Computed values

* bare RuAl(110), Br atom (bonded to 2 Ru of the surface; one of 2 alike) of reacted Br2 (split into 2 × Br (on Ru)), coverage 1.00 per nm²: PBEsol ΔSCF on r2SCAN+rVV10 geometries (remark: its lab check passed, but had no case like this; other products may be lower) core-level Br 3d5/2 binding energy (from the Fermi level, calibrated to one measured line) 69.11 eV
* alpha-quartz silica, pair made of F at an interstitial site and H at an interstitial site, net spin 1 μB at charge +1 and 0 μB at charge 0, in a metastable form at charge 0: HSE06 (remark: such values missed their lab check) effective phonon energy (charge +1, along the +1/0 configuration coordinate) 46 meV, relaxation energy (charge 0, from the geometry of charge +1) 2.01 eV, Huang Rhys factor (charge 0, from the geometry of charge +1) 35, effective phonon energy (charge 0, along the +1/0 configuration coordinate) 52 meV, emission width at 0 K (electron capture at charge +1) 0.86 eV
* the gas-phase reaction AsH2Me → AsH2 + Me: r2SCAN-D4//PBE0-D3(BJ) bond dissociation enthalpy at 298 K 243.1 kJ/mol
* the aqueous cleavage of the Si-N bond of SiH(NH2)2-NHSiH3 (a cluster model of hydrogen-rich nitride or polysilazane) by HF2⁻, 3 further explicit waters, etchant at 1 mol/L, associative path: PBE0-D3(BJ)/SMD//B3LYP-D4 (remark: this method missed its lab check; the change with temperature is unreliable; probably overstates the barrier, as another protonated group would leave first; ωB97M-V's Si-N barriers are far below those from measured etch rates) log10 of the Eyring rate per bond in s⁻¹ (80 °C, 1 mol/L of etchant) 2.5
* an antiparallel bilayer of HfS2 in AbC CbA stacking, under a vertical pressure of 8 GPa, sites lettered from the bottom, anions in capitals: optB86b-vdW (remark: not checked against measurements; sensitive to the choice of valence shells) energy (enthalpy) relative to AbC AcB stacking 302.22 meV per unit cell, interlayer spacing between the facing atomic planes 2.922 Å
* the gas-phase dissociative electron attachment e⁻ + PMe2(OSiMe3) → PMe(OSiMe3) + CH3⁻: ωB97M-V//ωB97X-D3(BJ) (remark: not checked against measurements) thermochemical threshold energy at 0 K 3.05 eV
* HfO2 (hafnium oxide) in Pca21, No. 29, Sn-for-Hf substitution: r²SCAN distance from the Sn atom to its nearest neighbour, O (charge -2) 2.18 Å, displacement of the Sn atom from the lattice site (charge -2) 0.14 Å
* amorphous Si3N4 surface with 4.3 NH2 nm⁻² and 4.3 NH nm⁻², reaction [C5H7O2]* + MoCp2H2 → H* + [C5H7O2]MoH(C5H5)2 (MoCp2H2 = bis(cyclopentadienyl)dihydridomolybdenum) at a full inhibitor layer of acetylacetone (enol) (bound by Hacac + NH2* → C5H7O2* + NH3; 3.4 per nm²), 1.16 nm² cell, gas at 10 Pa: transition-state theory on optB88-vdW//r2SCAN+rVV10 (remark: not checked against measurements; a structure isn't fully relaxed; from a constrained structure, not a true saddle; its edge-sharing tetrahedra may be unusually reactive; one patch of a glass that a learned potential made; the slab has a lower form; with estimated vibrations) Arrhenius activation energy of the reaction from the adsorbed state (250 °C) 6.20 eV, log10 of the rate constant of the reaction from the adsorbed state in s⁻¹ (250 °C) -48.2, log10 of the reaction probability per collision (250 °C) -58.4
* the gas-phase oxidative addition PtCl2(CO)2 + SiH2Cl2 → Pt(SiH2Cl)Cl3(CO)2: PW6B95-D3(BJ)//ωB97X-D3(BJ) (remark: the same calculation in ωB97M-V missed its lab check on transition metals' reaction enthalpies) reaction enthalpy at 298 K 123.2 kJ/mol
* cubic Y2O3 in Ia-3, interstitial Al: DD-RSH-CAM (remark: a lower state may be missing; this method missed its lab check on levels) emission width at 300 K (hole capture at charge +2) 0.66 eV
* InSb (indium antimonide) in F-43m, No. 216, interstitial Na at the intrinsic stacking fault on (111), charge +1: r2SCAN (VASP) (remark: not checked against measurements; uncertain by about 0.005 eV from the potential step across the fault) segregation energy (on the lowest site in the fault, negative if bound, from the side of the polar fault on which the guest's energy is lower) -0.217 eV
* CH3C(C)CH2* + O* -> CH3C(C)CH* + OH* on Ru (0001): r2SCAN+rVV10//rev-vdW-DF2 (remark: not checked against measurements) reaction energy (each species adsorbed separately) 0.54 eV
* clean Si(001)-2×1, with one As atom in the nearest like top site that isn't bonded to the site, reaction AsH3(g) → AsH2* + H* (dissociative adsorption) at the two atoms of one dimer (bare Si and bare Si), 2.36 nm² cell: HSE06-D3(BJ)//r2SCAN+rVV10 (remark: not checked against measurements; the adsorbed state is at another site) adsorption energy before reaction (negative if bound) -1.22 eV
* heavily doped Si (Fd-3m) with As substituting for 0.781% of the host atoms (3.9×10²⁰ cm⁻³), periodic array of neutral dopants, at the undoped r2SCAN lattice, no spin-orbit coupling: r²SCAN (remark: not checked against measurements) Fermi level above the conduction band edge (undoped host with as many electrons in rigid bands) 0.163 eV, density of states at the Fermi level (undoped host with as many electrons in rigid bands) 4.4e+21 per eV per cm³
* wurtzite GaN in P63mc, Fe on Ga's site next to interstitial H, charge +1, spin 5/2, about C3v symmetry, nucleus: N with 1 Fe at 1.91 Å and 3 Ga at 1.95 to 1.99 Å, 1.91 Å from the atom with the most spin, mean of 3 alike: PBEsol on HSE06 geometries isotropic ¹⁴N hyperfine coupling a 3.11 MHz, axial ¹⁴N hyperfine coupling b (A∥ = a + 2b) 0.76 MHz, quadrupole coupling eQVzz/h of ¹⁴N -0.87 MHz, net spin on the atom (in its Voronoi cell) 0.238 electrons
* an adlayer of CH3O on Si-terminated Mo5Si3(110), 1.01 nm² cell: r2SCAN+rVV10//rev-vdW-DF2 (remark: not checked against measurements) mean formation energy per adsorbate (1.0 per nm², against CH4(g), H2O(g) and H2(g)) -0.05 eV, mean formation energy per adsorbate (2.0 per nm², against CH4(g), H2O(g) and H2(g)) -0.02 eV, mean formation energy per adsorbate (3.0 per nm², against CH4(g), H2O(g) and H2(g)) 0.01 eV, mean formation energy per adsorbate (6.0 per nm², against CH4(g), H2O(g) and H2(g)) 0.15 eV, mean formation energy per adsorbate (8.0 per nm², against CH4(g), H2O(g) and H2(g)) 0.23 eV, mean formation energy per adsorbate (9.0 per nm², against CH4(g), H2O(g) and H2(g)) 0.33 eV
* gaseous iPrCp, name: isopropylcyclopentadienyl radical: binary-encounter-Bethe (BEB) theory on Hartree-Fock orbitals with an ωB97M-V threshold (remark: not checked against measurements; its ionization threshold is unsure) total electron-impact ionization cross section at 8 eV 0.0179 Å², total electron-impact ionization cross section at 10 eV 0.499 Å², total electron-impact ionization cross section at 12 eV 1.10 Å², total electron-impact ionization cross section at 15 eV 2.56 Å², total electron-impact ionization cross section at 20 eV 6.37 Å², total electron-impact ionization cross section at 30 eV 12.3 Å²
* Sm-doped tetragonal (P42/nmc) HfO2 with Sm on 18.8% of cation sites and compensating vacancies on 4.69% of O sites, stress-free, one quasi-random Hf26Sm6O61 cell: PBEsol (remark: not checked against measurements; the tetragonal cell is distorted, and is tetragonal only on average; the cell is held, and may deform if free; nearer to cubic than to tetragonal) mean optical permittivity 5.03
* gas-phase dissociation SnMe3(CH2SiMe3) → SnMe3 + CH2SiMe3: B2GP-PLYP-D3(BJ)//ωB97X-D3(BJ) (remark: not checked against measurements) bond dissociation energy at 0 K 3.04 eV
* gas-phase dissociative ionization e⁻ + SiMe2F(NHSiMe3) → SiMe2F + NHSiMe3⁺ (rearranged) + 2 e⁻: r2SCAN-D4//ωB97X-D3(BJ) (remark: not checked against measurements) thermochemical threshold energy at 0 K 10.61 eV
* hydrogenated silicon nitride glass (SiN:H, H atomic fraction 20%) represented by Si44N62H26, reaction Si-H + CH3OH → Si-OCH3 + H2 of one molecule with one Si-H bond, at one 1.47 Å bond picked as typical, with the attacked Si bonded to H at 1.47, N at 1.69, N at 1.70 and N at 1.71 Å, and the leaving H to 1 Si: PBE0-D3(BJ) on r2SCAN+rVV10 geometries (remark: the same calculation in r2SCAN+rVV10 missed its lab check on reaction energies; the glass is a bond-switching model) reaction energy (from the free gas and the empty glass, with the by-product removed to the gas, negative if favourable) -0.45 eV
* organosilicate glass (SiCOH) with 25% of the bridging O atoms replaced by CH2 (Si32C16O48H32 supercell), one HF molecule, at one cell's bottleneck, in a ring of 7 Si, 1 C and 6 O atoms, centred 2 Å from the nearest atom of the undisturbed glass, closest contact H to O 1.45 Å, at the transition state: r2SCAN+rVV10 (remark: the glass is a bond-switching model) harmonic wavenumber of the guest with the glass held still (highest mode) 3270 cm-1, harmonic wavenumber of the guest with the glass held still (2nd highest mode) 940 cm-1, harmonic wavenumber of the guest with the glass held still (3rd highest mode) 740 cm-1, harmonic wavenumber of the guest with the glass held still (4th highest mode) 370 cm-1, harmonic wavenumber of the guest with the glass held still (5th highest mode) 200 cm-1
* TiAl3 in I4/mmm, Ni migration by the vacancy mechanism, on Al's site, paired with a vacancy of Al: r²SCAN (remark: not checked against measurements; the host rearranges differently round the pair and the lone vacancy) solute-vacancy binding energy (positive if they attract) 0.31 eV
* dissociation of adsorbed PtO into adsorbed Pt and O on Pt(111): RPBE//rev-vdW-DF2 (remark: the barrier may be far too high, as the path may not begin at the reactant's lowest pose) activation barrier from the adsorbed reactant 1.22 eV